First-principles data

| compound | symmetry | system | functional | remark | electron affinity (EA) [eV] | measured |
|---|---|---|---|---|---|---|
| Al₃As₂Sb | P3m1 | (112̄0) surface plane, 6.2 Å thick | PBE | - | 4.91 | - |
| zinc-blende cadmium telluride | - | (110) surface plane, 13.9 Å thick | PBEsol | - | 4.02 | CdTe (F-43m): electron affinity = 4.28 eV (p-type) |
| ScAlN₂ | P4/mmm | (110) surface plane, 6.5 Å thick | PBE | - | 2.45 | - |
| beta-silicon carbide | - | (110) surface plane, 15.4 Å film with H-terminated surfaces | r2SCAN | - | 3.19 | - |
| SnSSe | P3m1 | two-dimensional crystal, 5L | PBE+D3(BJ) | doubtful | 5.57 | - |
| Na₆SbBi | P6̄m2 | (112̄0) surface plane, 13.6 Å thick | PBE+D3 | - | 3.04 | - |
| PbF2 | P41212 | (001) surface, 10.0 Å film | HSE06@PBE | - | 2.19 | - |
| PbSi₂C₃ | Imm2 | (100) surface plane, 9.8 Å thick | PW91 | - | 4.77 | - |